{"compound": "monoclinic hafnium oxide", "system": "S_O–Y_Hf center, charge +3, on the O site with 3 Hf at 2.04 to 2.14 Å, atom: Y with 6 O at 2.11 to 2.29 Å and 1 S at 3.09 Å, part of the defect", "method": "HSE06 ΔSCF on r²SCAN geometries", "remark": "such values missed their lab check, which had only other elements", "Y 3d binding energy minus that of yttrium substituting for hafnium in charge state -1 [eV]": 1.43}
{"compound": "surface-fluorinated wurtzite ZnO(10-10), θ(F) = 11.9 nm⁻²", "system": "ligand transfer F* + SnCl2 → Cl* + SnFCl, which hands Cl to a top Zn atom (originally bonded to 4 F and 1 O), 1.34 nm² slab cell", "method": "rev-vdW-DF2//r²SCAN+rVV10", "remark": "not checked against measurements; the surface is metastable, as it has a lower form", "pre-reaction adsorption energy, negative for a bound state [eV]": -1.10, "net reaction energy including product desorption, relative to the separated reactants [eV]": -0.32, "energy of the adsorbed products relative to the separated reactants, before desorption [eV]": -1.52, "E_des(product) [eV]": 1.20}
{"compound": "(2×1)-reconstructed silicon (100) surface with one hydrogen atom bonded to each dimer atom", "system": "one impact of a neutral 25 eV Ne atom, straight down the normal, aimed 1.92 Å off the Si atom sitting 1.2 Å below the top and 0.14 Å off the Si atom sitting 2.5 Å below the top, slab at 0 K, depth measured downward from the host's highest atom, negative above", "method": "r²SCAN molecular dynamics", "remark": "one trajectory, not a mean", "Ek(projectile) at t = 27.1 fs [eV]": 4.27, "Ek(projectile) at t = 35.1 fs [eV]": 0.77, "Ek(projectile) at t = 69.8 fs [eV]": 1.47, "Ek(projectile) at t = 105 fs [eV]": 1.46, "Ek(projectile) at t = 140.2 fs [eV]": 1.55, "Ek(projectile) at t = 175.4 fs [eV]": 1.57}
{"compound": "bare Mo(110) surface", "system": "band of the symmetric Mo-O stretch of O bonded to three Mo (one mode per cell) at the reacting site after the step OMe* → O* + CH3* (earlier: OMe is adsorbed alone), 1.1 nm² per periodic cell", "method": "rev-vdW-DF2", "remark": "such values missed their lab check in r2SCAN+rVV10; the product may have lower forms", "harmonic vibrational wavenumber ν̃ [cm⁻¹]": 531}
{"compound": "amorphous Ga-Zn oxide (Ga:Zn = 5:1)", "system": "O atom (bonded to 3 Ga; 3.85 Å from the defect) at an O vacancy (charge +2; the missing O was bonded to 3 Ga; nearest metals Ga at 1.8 Å, Ga at 2.4 Å, Ga at 2.6 Å, Ga at 2.9 Å and Ga at 3.3 Å)", "method": "r²SCAN", "remark": "such values missed their lab check; a learned potential made the glass; includes a lasting rearrangement of the glass", "¹⁷O QCC (C_Q) [MHz]": 5.95, "EFG tensor asymmetry": 0.37}
{"compound": "4H-silicon carbide", "system": "Al_Si–Al_Si center, 4H polytype, charge -1, spin 1/2, on the hexagonal site of Si and the hexagonal site of Si, about Cs symmetry, nucleus: Si with 4 C at 1.87 to 1.90 Å, 4.77 Å from the atom with the most spin, mean of 2 alike", "method": "PBEsol on HSE06 geometries", "remark": "rough, as it's sensitive to the k-mesh; the isotropic part lacks core polarization", "²⁹Si a_iso [MHz]": 8.28, "²⁹Si anisotropic HFCC A_aniso (A∥ = A_iso + 2A_aniso) [MHz]": -2.47}
{"compound": "rock salt Zn0.67Mg0.33O with Hf on 4.17% of the cation sites and compensating vacancies on 4.17% of the cation sites", "system": "stress-free, one quasi-random Zn28Mg16Hf2O48 cell", "method": "r²SCAN", "remark": "the same calculation in r2SCAN+rVV10 missed its lab check", "energy relative to the wurtzite phase [meV per formula unit]": 6.4}
{"compound": "loss of one O atom from adsorbed CCCH2O to the Ir(100) surface, leaving CH2CC* and O*", "method": "rev-vdW-DF2", "remark": "this method missed its lab check", "energy barrier for the surface reaction from the adsorbed initial state [eV]": 0.79}
{"compound": "transition state of the gas-phase protolysis WH2Cp2 + CH3CH2OH → WH(CH3CH2O)Cp2 + H2", "system": "on the singlet surface", "method": "ωB97X-D3(BJ)", "interatomic distance R(W-H) of the cleaving bond [Å]": 2.39, "order of the breaking tungsten-hydrogen bond from Mayer analysis": 0.38, "interatomic distance R(H-O) of the cleaving bond [Å]": 1.23, "order of the breaking hydrogen-oxygen bond from Mayer analysis": 0.37, "r(W–O) for the bond being formed [Å]": 2.58, "MBO of the forming W–O bond": 0.32}
{"compound": "a single Co adatom on Ru(0001) with Ir in a quarter of its top layer", "method": "r²SCAN+rVV10", "remark": "the added element's arrangement is assumed", "shortest distance to an Ir atom at the most stable adsorption site [Å]": 2.43, "adatom height at the lowest-energy site, relative to the outermost atom of the clean surface [Å]": 1.83, "Bader charge at the preferred adsorption site [e]": 0.31, "magnitude of the Hirshfeld atomic spin population N↑ − N↓ of the adatom at the minimum-energy site [Bohr magnetons]": 2.20}
{"compound": "V_C near the nitrided SiO2/4H-SiC interface on the polar faces", "system": "6.4 Å into the 4H-SiC from interface 1, the Si face, (0001), of 4H-SiC against nitrided SiO2, at a site bonded to 4 Si", "method": "HSE", "remark": "one site in one model; this method missed its lab check", "thermodynamic charge-state transition energy (+2/+1) measured from the valence band top of 4H-SiC [eV]": 1.44, "ε(+2/+1) relative to the conduction band minimum of 4H-SiC, measured downward [eV]": 1.69, "Fermi level above the amorphous SiO2 VBM at which charge states +2 and +1 have equal formation energy [eV]": 3.93, "energy from the +2/+1 transition level up to the amorphous SiO2 CBM [eV]": 3.55, "thermodynamic charge-state transition energy (+1/0) measured from the valence band top of 4H-SiC [eV]": 1.51, "ε(+1/0) relative to the conduction band minimum of 4H-SiC, measured downward [eV]": 1.63}
{"compound": "H-Ge(111) surface with each top Ge atom singly terminated", "system": "etch step (*Ge)GeF3 + HF(g) + HF(g) → *GeH + GeF4(g) + HF(g) (HF breaking the last Ge-Ge back bond, with a second HF as the proton's relay; once the site has reacted with 2 HF), A_cell = 1.25 nm²", "method": "r²SCAN+rVV10", "remark": "its k-points omit Γ, so the gap may be too wide; may include the relief of strain in an etched pit; other bonds change too; the product probably lies well above its usual form", "computed electronic band gap of the thin slab model at the end of the step, including surface states, with any evolved gas removed [eV]": 1.44}
{"compound": "the gas-phase protolysis SiH(CH3)3 + H2 → SiH2(CH3)2 + CH4", "method": "r²SCAN-D4//ωB97X-D3(BJ)", "remark": "the same calculation in ωB97M-V missed its lab check on activation energies", "298 K activation enthalpy for the singlet channel measured from the separated-reactant asymptote [kJ/mol]": 276.7}
{"compound": "alpha-alumina", "system": "point defect Os_Al, charge +1, spin 1, about C1 symmetry, nucleus: O with 3 Al at 1.90 to 2.07 Å and 1 Os at 1.98 Å, 1.98 Å from the atom with the most spin", "method": "PBEsol on HSE06 geometries", "remark": "not fully relaxed", "a_iso(¹⁷O) [MHz]": -1.68, "anisotropic ¹⁷O hyperfine coupling constant b (A∥ = a + 2b) [MHz]": 3.71, "spin-up minus spin-down electron count in the atom's Voronoi cell [electrons]": 0.098}
{"compound": "Rh(hfac)(CO)2(ads) → Rh(hfac)(CO)(ads) + CO(ads) on Rh(211) bearing 4.5 Si atoms per square nanometre", "system": "1.78 nm² cell, hfac: hexafluoroacetylacetonate", "method": "optB88-vdW//rev-vdW-DF2", "remark": "the same calculation in rev-vdW-DF2 missed its lab check on clean surfaces' barriers; DFT didn't follow the whole path", "energy barrier for the surface reaction from the adsorbed initial state [eV]": 0.22, "transition-state energy referenced to the vapor-phase reactant [eV]": -3.10}
{"compound": "rutile germanium dioxide", "system": "point defect Fe_Ge, lowest-energy structure taken separately for each charge", "method": "HSE", "remark": "the supercell may bias an open shell's anisotropy; not checked against measurements", "ΔE_form at ε_vol = -1.5% (hydrostatic), q = +1, EF at VBM [meV]": -13, "ΔE_form at ε_vol = +1.5% (hydrostatic), q = +1, EF at VBM [meV]": 8, "strain-induced shift in formation energy under -2% in-plane biaxial strain on (001), q = +1, EF = E_VBM [meV]": -25, "strain-induced shift in formation energy under +2% in-plane biaxial strain on (001), q = +1, EF = E_VBM [meV]": -31, "ΔE^f (q = +1, EF = Ev, σ ∥ [100], ε = -1%) [meV]": -8, "ΔE^f (q = +1, EF = Ev, σ ∥ [100], ε = +1%) [meV]": -8}
{"compound": "gallium antimonide (GaSb)", "space_group": "F-43m", "system": "lattice Ga atom given an initial recoil energy, 144-atom cell, T = 0 K, struck atom bound to 4 Sb atoms, initial momentum tilted about 3° from [110] and 38° from the direction of a bonding partner, Ga atom 4.3 Å forward along the recoil axis at a lateral offset of 0.2 Å", "method": "r²SCAN molecular dynamics", "maximum excursion d_max of the primary knock-on atom (PKA) following a recoil of 6.91 eV [Å]": 3.36, "maximum excursion d_max of the primary knock-on atom (PKA) following a recoil of 7.57 eV [Å]": 3.66, "maximum excursion d_max of the primary knock-on atom (PKA) following a recoil of 8.29 eV [Å]": 5.55}
{"compound": "non-crystalline In-Zn oxide of metal composition In:Zn = 2:1", "system": "In atom (bonded to 4 O; 3.79 Å from the defect) at an O vacancy (charge 0; the missing O was bonded to 3 In and 1 Zn; nearest metals In at 1.6 Å, In at 2.1 Å, In at 2.4 Å, Zn at 2.7 Å and In at 3.7 Å)", "method": "r²SCAN", "remark": "not checked against measurements; a learned potential made the glass; it may ionize in a larger cell; with the core hole its sign may differ", "initial-state In 1s core-level binding energy shift relative to the In average in the defect-free film [eV]": 0.13, "In 1s binding energy shift in the initial-state approximation, relative to the same atom without the defect [eV]": -0.13}
{"compound": "amorphous phase of In-Ga-Zn-O with 3:1:2 cation stoichiometry", "system": "O atom (bonded to 3 In and 1 Zn; 2.75 Å from the defect) at an O vacancy holding two H (charge 0; as two H on metals; the missing O was bonded to 4 In; nearest metals In at 2.1 Å, In at 2.2 Å, In at 2.5 Å, In at 2.5 Å and Ga at 3.6 Å)", "method": "r²SCAN", "remark": "such values missed their lab check; a learned potential made the glass", "¹⁷O QCC (C_Q) [MHz]": -2.03, "EFG tensor asymmetry": 0.66}
{"compound": "rearranged form of bare C54-TiSi2(001), after adsorbing 11.5 N per nm²", "system": "1.57 nm² slab cell", "method": "r²SCAN+rVV10", "remark": "a rebuilt layer, which a real surface needn't reach", "⟨q_Bader⟩ before modification, lifted surface Ti bonded to 4 added N [e]": 1.29, "⟨q_Bader⟩ after modification, lifted surface Ti bonded to 4 added N [e]": 2.07, "average length of the intact Ti–Si back bonds before surface modification (lifted surface Ti bonded to 4 added N) [Å]": 2.558, "mean d(Ti–Si) of intact back bonds after modification (lifted surface Ti bearing 4 added N) [Å]": 2.691}
{"compound": "Zr substituting for W in amorphous Ru46W28N26", "system": "averaged over the different sites", "method": "RPBE on r²SCAN geometries", "remark": "not checked against measurements; a learned potential made the glass; only 2 sites gave a value", "substitution energy relative to bulk Zr and bulk W [eV]": -1.76}
{"compound": "•Ga≡N3 defect near the HfO2/GaN(0001) interface", "system": "0.7 Å into the GaN from interface 1, the Ga face, (0001), of GaN against HfO2, total charge 0, reaction: Ga-H + H2O → Ga-OH + H2", "method": "HISS + transition-state theory with a kT/h prefactor", "remark": "one path at one site in one model; not checked against measurements", "lg(kf/s⁻¹), ZPE-corrected, at 125 °C": -4.1, "lg(kf/s⁻¹), ZPE-corrected, at 400 °C": 3.1, "log10 k_−1 (k_−1 in s⁻¹, reverse step, ZPE-corrected) at 125 °C": -5.7, "log10 k_−1 (k_−1 in s⁻¹, reverse step, ZPE-corrected) at 400 °C": 2.1}
{"compound": "interstitial H in amorphous In-Ga-Sn-Zn oxide (In:Ga:Sn:Zn = 2:1:1:2)", "system": "mean over O sites bonded to 1 Sn + 2 Zn", "method": "r²SCAN", "remark": "a learned potential made the glass; not checked against measurements", "ΔE relative to the O-site average, q = +1 [eV]": -0.28}
{"compound": "Hf_Mo + H adatom pair in a suspended 2H-MoSe2 monolayer", "method": "HSE", "remark": "the same atoms are lower as another defect; such values missed their lab check", "transition level ε(0/−1) measured from the VBM [eV]": 0.73, "transition level ε(0/−1) measured down from the CBM [eV]": 1.25, "(0/-1) charge transition level relative to the vacuum level [eV]": -5.00}
{"compound": "bulk BAs (F-43m) in which 1.56% of the arsenic sites are occupied by germanium (impurity density 5.7×10²⁰ cm⁻³)", "system": "periodic dopants in the neutral charge state, lattice vectors of the r2SCAN-relaxed undoped host, spin-orbit effects omitted", "method": "r²SCAN", "remark": "not checked against measurements", "Fermi level depth below the valence band maximum (undoped host, rigid-band approximation, same hole concentration) [eV]": 0.252, "N(EF) of the undoped host with rigid bands at the same hole concentration [per eV per cm³]": 3.5e+21}
{"compound": "the reaction 4 Al(CH3CH(CH2)CH3)3(g) + TiCpCl3(g) → TiAl(s) + 3 AlCl(g) + 12 CH3C(CH2)CH3(g) + 5/3 CH3CCH(g) + 31/6 H2(g)", "method": "r²SCAN+rVV10//rev-vdW-DF2", "remark": "this method missed its lab check, putting depositions too far uphill", "ΔE_elec of reaction [eV]": 18.01, "ΔG at 200 °C with each gas at 1 bar [eV]": 3.93, "ΔG at 300 °C with each gas at 1 bar [eV]": 1.38, "ΔG at 400 °C with each gas at 1 bar [eV]": -1.17}
{"compound": "gaseous AlCl3", "system": "name: aluminium trichloride", "method": "binary-encounter-Bethe (BEB) theory on G0W0 levels//ωB97X-D3(BJ)", "remark": "not checked against measurements", "total electron-impact ionization cross section at 15 eV [Å²]": 1.33, "total electron-impact ionization cross section at 20 eV [Å²]": 4.56, "total electron-impact ionization cross section at 30 eV [Å²]": 8.73, "total electron-impact ionization cross section at 50 eV [Å²]": 11.9, "total electron-impact ionization cross section at 70 eV [Å²]": 12.3, "total electron-impact ionization cross section at 100 eV [Å²]": 11.7}
{"compound": "non-crystalline Ga-Zn oxide of metal composition Ga:Zn = 2:1", "system": "O atom (bonded to 3 Ga and 1 Zn; to 2 Ga and 1 Zn without the defect; 3.80 Å from the defect) at an O vacancy holding two H (charge 0; as two H on metals; the missing O was bonded to 2 Ga and 1 Zn; nearest metals Ga at 2.0 Å, Zn at 2.0 Å, Ga at 2.3 Å, Ga at 3.2 Å and Ga at 3.2 Å)", "method": "r²SCAN", "remark": "not checked against measurements; a learned potential made the glass; with the core hole its sign may differ", "initial-state O 1s core-level binding energy shift relative to the O average in the defect-free film [eV]": 0.21, "O 1s binding energy shift in the initial-state approximation, relative to the same atom without the defect [eV]": 0.59}
{"compound": "amorphous Si3N4 surface terminated with 4.3 NH2 and 4.3 NH per nm²", "system": "etch step (*N)Si(OH)3 + H2O(g) + H2O(g) → *NH + H2O(g) + Si(OH)4(g) (H2O breaking the last Si-N back bond, with a second H2O as the proton's relay; once the site has reacted with 2 H2O), Si site, reactant r(Si-O) = 1.63, 1.64, 1.64 Å and r(Si-N) = 1.71 Å, rupture of the 1.71 Å bond, A_cell = 1.16 nm²", "method": "r²SCAN+rVV10", "remark": "this method missed its lab check on barriers; its edge-sharing tetrahedra may be unusually reactive; one patch of a glass that a learned potential made; one site of one small amorphous model; the surface is metastable, as it has a lower form", "barrier height ΔE‡ above the adsorbed pre-reaction complex [eV]": 1.76, "ΔETS vs. isolated reactants [eV]": 0.43, "reverse activation energy relative to the adsorbed products [eV]": 1.72, "overall energy barrier (largest increase from any state to a subsequent one, including desorption) [eV]": 1.84}
{"compound": "abstraction reaction RhH(PF3)4 + Cl → Rh(PF3)4 + HCl in the gas phase", "method": "transition-state theory with Eckart tunneling on PBE0-D3(BJ)//ωB97X-D3(BJ)", "remark": "not checked against measurements; in ωB97M-V at 300 °C it's limited by collisions, so only an upper bound; overstated, as the saddle lies below the reactants", "log10 k_HPL at 100 °C (k in cm³/molecule/s)": -9.4, "log10 k_HPL at 200 °C (k in cm³/molecule/s)": -9.4, "log10 k_HPL at 300 °C (k in cm³/molecule/s)": -9.3, "log10 k_HPL at 400 °C (k in cm³/molecule/s)": -9.3}
{"compound": "Zr(NMe2)4 adsorbed on bare MgO(100)", "system": "undissociated, 0.71 molecules/nm²", "method": "RPBE-D3//r²SCAN+rVV10", "remark": "not checked against measurements", "binding energy to the surface (negative if bound) [eV]": -2.12}
{"compound": "O at an interstitial site in amorphous In-Ga-Zn oxide (In:Ga:Zn = 2:3:1 at. ratio)", "system": "site whose relaxed q = 0 state is a peroxy group, bonds in Å: first O to Ga 1.97, In 2.33 and In 2.57, second O to In 2.28 and 2.43", "method": "DD-PBE0", "remark": "a learned potential made the glass; not checked against measurements, and a related check on crystals missed; one site in one model", "transition level ε(0/−2) measured down from the CBM [eV]": 1.63, "transition level ε(0/−2) measured from the VBM [eV]": 2.21}